Simulation summary

Formula  Symmetry  Case  Theory  Remark  ΔE<sub>f</sub> [eV]
Zr2VPt  P4/mmm  neutral Pt vacancy, 32-atom cell, from the pure elements  r2SCAN+rVV10  doubtful: the cells may be in different spin or electronic states, so their differences needn't come from the stated change  0.9
Ti4TaRu3Cu2  Cm  neutral Cu vacancy (14-fold site), 30-atom cell, from the pure elements  DFT (r2SCAN)  -  0.9
Sr<sub>4</sub>SbP<sub>2</sub>  I-42d  Sb<sub>P</sub><sup>0</sup>, 28-site supercell, all Δμ = 0 relative to the elemental phases  DFT-PBEsol  -  0.0
MnFeNi6  P4/mmm  neutral Ni vacancy (next to 4 Mn and 8 Ni), 32-atom cell, from the pure elements  DFT (r2SCAN)  doubtful: it includes the strain energy of another functional's geometry  1.8
AgKSiF<sub>6</sub>  P312  K<sub>i</sub><sup>0</sup>, 27-site supercell, all Δμ = 0 relative to the elemental phases  DFT (r2SCAN)  -  -1.1
Al<sub>3</sub>Ga<sub>3</sub>P<sub>5</sub>As  P2  As<sub>P</sub><sup>0</sup> (site 3 of 3), 24-site supercell, all Δμ = 0 relative to the elemental phases  PET-OMat-S (machine-learned potential)  -  0.3
PdTiGe  P-6m2  V<sub>Ge</sub><sup>0</sup>, 36-site supercell, all Δμ = 0 relative to the elemental phases  optPBE-vdW  doubtful: it includes the strain energy of another functional's geometry  2.3
Y2FeIrGa4  Amm2  neutral Fe-on-Ga antisite (next to 1 Fe, 1 Ga and 2 Ir), 32-atom cell, from the pure elements  r2SCAN+rVV10  not the ground state; doubtful: it includes the strain energy of another functional's geometry  1.3
HfBr<sub>2</sub>I<sub>2</sub>  P2/c  V<sub>Br</sub><sup>0</sup>, 30-site supercell, all Δμ = 0 relative to the elemental phases  r2SCAN+D3(BJ)  -  3.3
ScVAu4  P4/mmm  neutral Sc vacancy, 24-atom cell, from the pure elements  DFT-PBEsol  -  3.6
Cu<sub>2</sub>Ag  C2/m  V<sub>Cu</sub><sup>0</sup> (site 3 of 3), Ag-rich environment, 36 atoms per supercell  hybrid DFT (HSE06)  doubtful: it includes the strain energy of another functional's geometry  0.7
La5Tl3  C2/c  neutral Tl interstitial, 32-atom cell, Tl-rich  DFT-PBEsol  -  0.7
HfRb<sub>2</sub>ClBr<sub>5</sub>  I4mm  Br<sub>Cl</sub><sup>0</sup>, 36-site supercell, all Δμ = 0 relative to the elemental phases  DFT (r2SCAN)  -  0.4
Al<sub>2</sub>BeTe<sub>4</sub>  I-4  V<sub>Al</sub><sup>0</sup> (site 2 of 2), 35-site supercell, all Δμ = 0 relative to the elemental phases  AM05  doubtful: it includes the strain energy of another functional's geometry  2.3
MnNiZn6  P4/mmm  neutral Mn vacancy, 32-atom cell, from the pure elements  SevenNet-0 (machine-learned potential)  -  0.1
Hg<sub>3</sub>Cd<sub>3</sub>SeTe<sub>5</sub>  P1  V<sub>Hg</sub><sup>0</sup> (next to 4 Te), 24-site supercell, all Δμ = 0 relative to the elemental phases  hybrid DFT (HSE06)  doubtful: it includes the strain energy of another functional's geometry  2.5